DFT results

compound, system, theory, remark, "trap energy above the valence band of 1L WS2, +1/0 transition [eV]", "trap energy above the valence band of 1L WS2, +1/-1 transition [eV]"
interstitial hydrogen near the interface between amorphous HfO2 and monolayer WS2, "0.4 Å into the monolayer WS2 from interface 2, bonded to 1 O at charge +1, bonded to 1 Hf at charge -1", HISS, one site in one model; one charge is only metastable; the same calculation in HSE06 missed its lab check, 4.52, 2.79